TiVO₄ (space group Cm); GW (G0W0@r2SCAN); calculated minimum vertical gap between the valence and conduction bands: 1.32 eV; calculated band gap with SOC: 1.08 eV; magnitude of the valence-band-edge exchange splitting: 2.42 eV; absolute energy difference between the majority- and minority-spin CBMs: 0.20 eV; renormalisation factor Z at the valence-band maximum: 0.65; Z(CBM): 0.67
boron monosulfide (BS) (space group P3̄m1); HSE06; calculated minimum vertical gap between the valence and conduction bands: 4.32 eV; calculated band gap with SOC: 3.03 eV [expt.: BS (rhombohedral (r-BS), R-3m): optical gap = 3.1 eV (powder, absorption onset at 400 nm, p-type, UV-vis absorption)]